Simulation summary

PdCoZnO$_{4}$ (#74) / r²SCAN+U / vibrational free energy at 50 K 66 meV atom⁻¹ / vibrational free energy at 100 K 65 meV atom⁻¹ / vibrational free energy at 200 K 57 meV atom⁻¹ / vibrational free energy at 298 K 42 meV atom⁻¹ / vibrational free energy at 600 K -41 meV atom⁻¹ / vibrational free energy at 1000 K -207 meV atom⁻¹
Ga$_{2}$BaO$_{4}$ (#36) / r2SCAN / vibrational free energy at 50 K 62 meV atom⁻¹ / vibrational free energy at 100 K 59 meV atom⁻¹ / vibrational free energy at 200 K 47 meV atom⁻¹ / vibrational free energy at 298 K 27 meV atom⁻¹ / vibrational free energy at 600 K -71 meV atom⁻¹ / vibrational free energy at 1000 K -257 meV atom⁻¹
MnCs$_{2}$F$_{4}$ (#139) / r²SCAN+U / vibrational free energy at 50 K 31 meV atom⁻¹ / vibrational free energy at 100 K 26 meV atom⁻¹ / vibrational free energy at 200 K 5 meV atom⁻¹ / vibrational free energy at 298 K -26 meV atom⁻¹ / vibrational free energy at 600 K -166 meV atom⁻¹ / vibrational free energy at 1000 K -410 meV atom⁻¹
Au2O(SeO3)2 (Pba2) / r²SCAN+rVV10 / vibrational free energy at 50 K 67 meV atom⁻¹ / vibrational free energy at 100 K 65 meV atom⁻¹ / vibrational free energy at 200 K 53 meV atom⁻¹ / vibrational free energy at 298 K 33 meV atom⁻¹ / vibrational free energy at 600 K -61 meV atom⁻¹ / vibrational free energy at 1000 K -242 meV atom⁻¹